According to r2SCAN, MgGaCrO4 (Imma) has a K0 of 187 GPa.
According to r2SCAN, the (001) facet of rhenium aluminum silicide (ReAlSi) (#107) (remark: may be polar) has a surface formation energy of 2.53 J m⁻².
According to r2SCAN, IrCuBe₄ intermetallic (#216) has a ρ of 8.75 g/cm³, a ΔE vs. competing phases of 60 meV/atom, an E_coh of 4.70 eV atom⁻¹ and a total DOS at the Fermi energy of 0.49 per eV per atom.
At the r2SCAN level, the (105) surface of Nb2Re (I4/mmm) shows a WF of 4.10 eV.